First-principles data

## Nb diffusion along the Σ3 (112)[1-10] symmetric tilt grain boundary in bcc Mo
r²SCAN results
remark: this method missed its lab check
migration barrier of the pair of substitutional Nb and a vacancy on Mo sites (along [1-10]): 1.51 eV
migration barrier of the pair of substitutional Nb and a vacancy on Mo sites (along [11-1]): 1.43 eV